{"compound": "MgSi3C2N2", "space_group": "Pmn21, no. 31", "method": "r²SCAN", "formation energy from the elements [eV/atom]": -0.7}
{"compound": "MoGeSi", "space_group": "P4/nmm, no. 129", "method": "r²SCAN", "formation energy from the elements [eV/atom]": -0.3}
{"compound": "LaZn2Ga2", "space_group": "I4/mmm", "method": "r²SCAN", "formation energy from the elements [eV/atom]": -0.6}
{"compound": "Ni9ZnSi2AsO16", "space_group": "R-3m, no. 166", "method": "r2SCAN+U", "formation energy from the elements [eV/atom]": -1.6}
{"compound": "Al3Ga2SeI9", "space_group": "P1, no. 1", "method": "r²SCAN", "formation energy from the elements [eV/atom]": -0.7}
{"compound": "ScAuBaTe3", "space_group": "Cmcm, no. 63", "method": "r²SCAN", "formation energy from the elements [eV/atom]": -1.3}
{"compound": "ZnCuMg", "space_group": "Imma, no. 74", "method": "r²SCAN", "formation energy from the elements [eV/atom]": -0.2}
{"compound": "Cu6Ge2HI6Br", "space_group": "P3m1, no. 156", "method": "HSE06+D3", "formation energy from the elements [eV/atom]": -0.2}
{"compound": "C15 TaV2", "space_group": "Fd-3m", "method": "r2SCAN+rVV10", "formation energy from the elements [eV/atom]": -0.1}
{"compound": "Cu10SrO6", "space_group": "C222, no. 21", "method": "r2SCAN+U", "formation energy from the elements [eV/atom]": -0.9}
{"compound": "FeMnGdO5", "space_group": "Pbam, no. 55", "method": "r²SCAN", "formation energy from the elements [eV/atom]": -2.5}
{"compound": "Nb3RbO8", "space_group": "P21/m, no. 11", "method": "HSE06", "formation energy from the elements [eV/atom]": -2.7}